Calculated properties

With HSE06 on r²SCAN+rVV10 geometries, we obtain for an SnS-type monolayer of GeSe (at +4% biaxial strain, relaxed from a polar start) (remark: not checked against measurements) a 2D in-plane polarisation of 467 pC/m and a mean effective charge of a metal cation over its polar off-centre shift of 3.9 e.